PBE0-D3(BJ) on r2SCAN+rVV10 geometries gives one Ne atom in amorphous LaAlO3 (remark: not checked against measurements; a learned potential made the glass; in some cells the top is approximate, as no saddle converged, or a structure isn't fully relaxed, or a lower site may be missing) a median percolation barrier for diffusion through 5 glass cells, each measured from its deepest site of 1.57 eV.
r2SCAN meta-GGA predicts that an O atom (bonded to 1 In, 1 Ga and 2 Zn; 3.70 Å from the defect) at an O vacancy with two H 3.6 and 3.9 Å away (charge +2; as one H on metal and a hydroxyl; the missing O was bonded to 1 In and 3 Zn; the metals nearest to the vacant site are Zn at 1.7 Å, Zn at 2.2 Å, Zn at 2.2 Å, In at 2.5 Å and Zn at 3.0 Å) in amorphous mixed oxide of indium, gallium and zinc in the atomic proportions 2:1:3 (remark: such values missed their lab check; a learned potential made the glass) has a ¹⁷O quadrupolar coupling constant C_Q of -3.15 MHz and an EFG tensor asymmetry of 0.64.
LAK on r2SCAN geometries predicts that a Zn atom (bonded to 4 O; 3.25 Å from the defect) at an O vacancy holding one H (charge -1; as H on metal; the missing O was bonded to 1 In, 1 Ga and 1 Zn; nearest metals Ga at 1.6 Å, In at 1.9 Å, Zn at 1.9 Å, Ga at 3.2 Å and In at 3.5 Å) in non-crystalline InGaZnO4 formed by cooling at 3 kelvin per picosecond (remark: such values missed their lab check; a learned potential made the glass; metals trap two of the electrons, and in HSE06 such forms are almost never as stable as charge +1; includes a lasting rearrangement of the glass; the sign means little, as η is near 1) has a ⁶⁷Zn quadrupole coupling C_Q (eQV_zz/h) of 21.1 MHz.
r2SCAN meta-GGA predicts that a Ni-for-Y substitution in YAG (YAG) (Ia-3d, cubic) (remark: this charge state isn't settled) has an on-site magnetic moment of Ni in the +2 charge state, integrated over the PAW sphere of 0.95 Bohr magnetons.